Calculated properties

Hf3Ti5In2 [C2]
functional: DFT (LDA)
remark: doubtful: it includes the strain energy of another functional's geometry
formation energy referenced to the Immm phases of Ti<sub>4</sub>In and Hf<sub>4</sub>In: 17.96 meV/atom

Hf<sub>2</sub>Ti<sub>2</sub>In [Immm]
functional: DFT (LDA)
remark: doubtful: it includes the strain energy of another functional's geometry
formation energy referenced to the Immm phases of Ti<sub>4</sub>In and Hf<sub>4</sub>In: -0.353 meV/atom